Calculated properties

Task: estimate the HSE06+D3(BJ) result for an S vacancy with added H near the interface of amorphous SiO2 on monolayer MoS2 (1.5 Å from interface 1 in monolayer MoS2) (remark: one site in one model; this method missed its lab check).
Answer: isotropic Mo-95 hyperfine coupling of the atom with the most spin (charge state -1) 27.5 MHz

Task: estimate the PBEsol on rescaled r²SCAN geometries result for a suspended 0.87 nm diameter [010]-oriented nanowire of PdSi (palladium monosilicide) in #62 (14 atoms per unit cell, composition Pd7Si7).
Answer: density of states at the Fermi level 0.534 states/(eV atom)

Task: estimate the r²SCAN+rVV10 result for Pd_3 cluster on the clean RuAl(110) surface (most stable structure located, not reacted with the substrate) (remark: this method missed its lab check; the program warned about an electronic state; the slab's magnetism may be an artefact).
Answer: binding energy per atom against isolated adatoms (positive if bound) 0.08 eV, energy to detach one atom as an isolated adatom 0.15 eV and binding energy per atom against free atoms (positive if bound) 4.38 eV

Task: estimate the B3LYP-D4/C-PCM result for the aqueous cleavage of the Si-O bond of Si(CF3)(OH)2-OSiH3 (a cluster model of a low-k film or a silane's monolayer) by F⁻ (3 added explicit waters, c(etchant) = 1 mol/L, along the associative path) (remark: this method missed its lab check).
Answer: Gibbs energy rise at 25 °C (between the two points that set ωB97M-V's barrier) 63.8 kJ/mol

Q: What does rev-vdW-DF2 give for the reaction CH3CCH* → CH3CC* + H* on Al-terminated NiAl(100)?
A: The C-H distance in the transition state (breaking bond) is 1.71 Å, the magnitude of the transition state's imaginary frequency (rigid slab) is 796 cm-1, the net Bader charge on the adsorbate in the transition state is -2.60 e and the zero-point correction to the forward barrier is -0.13 eV.

Task: estimate the LDA + Landauer transport result for the bcc V(110) / hcp Ru(0001) junction (listed from the bottom up, strained by up to 2.5%, close-packed rows parallel) (remark: the same calculation in r2SCAN missed its lab check; an idealized interface; its magnetic state is unsure).
Answer: specific resistance of one spin channel alone (spin up) 1.11 fΩ m² and specific resistance of one spin channel alone (spin down) 1.11 fΩ m²

Q: What does DFT (r2SCAN) give for Ru_i at the 90° Shockley partial in Si (elemental silicon) in #227 (Burgers vector 1/6⟨112⟩, line along ⟨110⟩, glide plane (111), core structure: glide set, with the single-period reconstruction, one defect per 15.4 Å of line) (remark: not checked against measurements)?
A: The transition level above the bulk valence band (0/-1, in the bulk) is 0.77 eV.

Task: estimate the HSE06-D3(BJ)//r²SCAN+rVV10 result for the ligand transfer F* + NbCl5 → Cl* + NbFCl4, which hands Cl to a top Al atom (originally bonded to 5 F) on α-AlF3(01-12) at its fivefold site (1.92 nm² cell) (remark: not checked against measurements; the ligand ends on another atom).
Answer: reaction energy (from the most strongly bound state found to the separated products) 2.07 eV

Q: What does PBE0-D3(BJ)//ωB97X-D3(BJ) give for gaseous Cr(C2H4)(CO)4 (name: tetracarbonyl(ethylene)chromium) (remark: not checked against measurements; the double hybrid and the other functionals disagree; a ground state's spin is unsure)?
A: The adiabatic ionization energy is 7.47 eV.

Task: estimate the LAK ΔSCF on r²SCAN geometries result for an O atom (neighbours Zn at 1.94 Å (which has 4 O), Zn at 1.94 Å (4 O), In at 2.06 Å (5 O)) in a-InZnO (In:Zn = 1:5) (undefected host, quenched structure no. 6) (remark: not checked against measurements; a learned potential made the glass).
Answer: core-level O 1s binding-energy shift (relative to its element's mean in the defect-free film) -0.20 eV

Task: estimate the rev-vdW-DF2 result for an antiparallel bilayer of SnS2 sliding from AbC AcB to AbC BaC stacking (at -4% biaxial strain, sites lettered from the bottom, anions in capitals) (remark: not checked against measurements; this method probably binds layers somewhat too strongly).
Answer: interlayer binding energy 17.53 meV/Å², sliding barrier 14.63 meV per unit cell and sliding barrier per area 1.356 meV/Å²

Q: What does DFT (r2SCAN) give for the vacancy–N complex (V_Ga–N_O) in beta-gallia in #12 (Ga site: 4-fold O coordination, mean distance 1.84 Å, O site: 3-fold Ga coordination, mean distance 1.87 Å, net moment 0 μB (q = +2) and 1 μB (q = +1)) (remark: one charge is never the lowest (negative U); the same atoms are lower as another defect; it has rearranged away from the named sites; this method missed its lab check)?
A: The transition level above valence band (+2/+1) is 1.69 eV and the transition level below conduction band (+2/+1) is 1.34 eV.

Q: What does ωB97M-V/C-PCM//B3LYP-D4 give for HF-driven scission of the Ge–O bond of Ge(GeH3)2(OH)–OGeH3, a cluster model of native germanium oxide, in aqueous solution (3 added explicit waters, c(etchant) = 1 mol/L, along the associative path) (remark: this method missed its lab check)?
A: The Gibbs energy of the reactant complex relative to the separated reactants (25 °C) is 17.3 kJ/mol, the Gibbs energy of the first transition state relative to the separated reactants (Ge-F forms and H transfer, 25 °C) is 53.4 kJ/mol, the Gibbs energy of the intermediate relative to the separated reactants (adduct, 25 °C) is 19.0 kJ/mol, the Gibbs energy of the second transition state relative to the separated reactants (Ge-O breaks, 25 °C) is 19.7 kJ/mol and the Gibbs energy of the product complex relative to the separated reactants (25 °C) is 14.6 kJ/mol.

Q: What does rev-vdW-DF2 give for a heterobilayer of ZrSSe over SnSe2, stacked AbC CaB, with atomic planes S, Zr, Se from the bottom up in the upper layer (sites labeled bottom to top, uppercase for anions and lowercase for cations, strained to the same lattice parameter) (remark: not checked against measurements)?
A: The electrostatic potential step (vacuum above minus below) is -191.2 mV.

Task: estimate the transition-state theory on HSE06//r²SCAN+rVV10 with r²SCAN+rVV10's prefactor result for a single Pd adatom on monolayer MoTe2 (remark: the same calculation in r2SCAN+rVV10 missed its lab check on barriers).
Answer: rate per path of hopping in the easiest direction (25 °C) 1e+06 s⁻¹, rate per path of hopping in the easiest direction (100 °C) 2.2e+07 s⁻¹, rate per path of hopping in the easiest direction (250 °C) 7.6e+08 s⁻¹ and rate per path of hopping in the easiest direction (400 °C) 5.4e+09 s⁻¹

Q: What does HSE06//r²SCAN+rVV10 give for the removal of one surface atom as GeCl2(g) on Cl/Ge(100), coverage 9.4 Cl nm⁻², adsorbed on the clean p(2×2) buckled-dimer reconstruction (surface area of 1.28 nm² per cell) (remark: not checked against measurements; a rebuilt layer, which a real surface needn't reach; an upper bound)?
A: The removal energy (at the easiest site found, with any ligands taken from the surface) is 0.32 eV.

Q: What does DFT (r2SCAN) give for a Ba-for-Zr substitution in m-zirconium oxide (spin state with total moment 1 μB for defect charge -1 and 0 μB for defect charge -2) (remark: one charge is never the lowest (negative U); such barriers missed their lab check, and real ones can be far lower)?
A: The classical capture barrier from the configuration-coordinate curves (electron capture at charge -1) is 0.55 eV and the Marcus capture barrier (electron capture at charge -1) is 1.14 eV.

Q: What does B2GP-PLYP-D3(BJ)//ωB97X-D3(BJ) give for the gas-phase ion-pair formation e⁻ + GaH(NMe2)2 → GaH(NMe2)⁻ + NMe2⁺ (rearranged) + e⁻ (remark: not checked against measurements)?
A: The thermochemical threshold energy at 0 K is 7.74 eV.

Q: What does r²SCAN on HSE06 geometries give for the H–Be complex (H_i–Be_Al) in wurtzite aluminium nitride in #186 (charge -1, spin 1/2, about Cs symmetry, nucleus: Be with 4 N at 1.81 to 1.86 Å, part of the defect, 2.37 Å from the atom with the most spin) (remark: this charge is never the stable one)?
A: The isotropic ⁹Be hyperfine coupling a is -0.96 MHz, the axial ⁹Be hyperfine coupling b (A∥ = a + 2b) is -0.45 MHz, the quadrupole coupling eQVzz/h of ⁹Be is -0.12 MHz and the net spin on the atom (in its Voronoi cell) is 0.001 electrons.

Task: estimate the DD-PBE0 on HSE06 geometries result for an Os-for-Mg substitution in B1 magnesia (charge +2, spin 1, about D4h symmetry, nucleus: Mg with 6 O at 2.04 to 2.17 Å, 3.04 Å from the atom with the most spin, mean of 8 alike).
Answer: quadrupole coupling eQVzz/h of ²⁵Mg -2.44 MHz and net spin on the atom (in its Voronoi cell) 0.002 electrons

Task: estimate the G0W0@ωB97X-D3(BJ)//ωB97X-D3(BJ) result for gaseous Cp (name: cyclopentadienyl radical) (remark: not checked against measurements).
Answer: binding energy of occupied level 1 (counted from the highest, with levels of like energy grouped) 8.6 eV, binding energy of occupied level 2 (counted from the highest, with levels of like energy grouped) 8.8 eV, binding energy of occupied level 3 (counted from the highest, with levels of like energy grouped) 12.2 eV, binding energy of occupied level 4 (counted from the highest, with levels of like energy grouped) 13.2 eV, binding energy of occupied level 5 (counted from the highest, with levels of like energy grouped) 13.2 eV and binding energy of occupied level 6 (counted from the highest, with levels of like energy grouped) 13.5 eV

Q: What does r²SCAN on r²SCAN+rVV10 geometries give for a free-standing (100) film of 6 cation layers cut from polar orthorhombic (Pca21) HfO2 (polar axis c, 1×2 cell, bare, doped with 2 Dy for Hf and 1 O vacancy per 51 Å² cell, dopants in the outermost cation layer) (remark: not checked against measurements; the doped film is only metastable)?
A: The solution energy (taking up bixbyite Dy2O3 and giving off monoclinic HfO2) is 0.147 eV per Dy and the change on doping in the vacuum-level step (face near the dopants minus far face) is -1.06 eV.

Task: estimate the r²SCAN+rVV10 result for a surface O atom (bonded to 2 Hf, and to B of the adsorbate; 0.2 Å above the adsorbate-free surface's top heavy atom) beside reacted B2H6 (split into BH2 (on Hf and O) and BH4 (on Hf)) on bare monoclinic HfO2(001) (coverage 0.95 per nm²) (remark: the surface is metastable, as it has a lower form; other products may be lower).
Answer: shortest bond length O-Hf 2.14 Å, longest bond length O-Hf 2.21 Å and bond length O-B (to the adsorbate) 1.35 Å

Q: What does B3LYP-D4/C-PCM give for Ge–Si bond cleavage in GeH(SiH3)2-SiH3 (SiGe cluster model) by OH⁻ and N(CH3)4⁺ in aqueous solution (direct mechanism with no adduct intermediate, 3 additional explicit waters, preformed etchant complex at 1 mol/L) (remark: this method missed its lab check; ωB97M-V's barriers for Ge and SiGe are far above those from measured etch rates)?
A: The Gibbs energy rise at 25 °C (between the two points that set ωB97M-V's barrier) is 122.5 kJ/mol.